DFT results

At the DFT-LDA level, LiCu2Ag2Zn4 (Immm) (remark: doubtful: it includes the strain energy of another functional's geometry) shows a formation energy referenced to the I4/mmm phases of LiAg4Zn4 and LiCu4Zn4 of 25.07 meV per atom.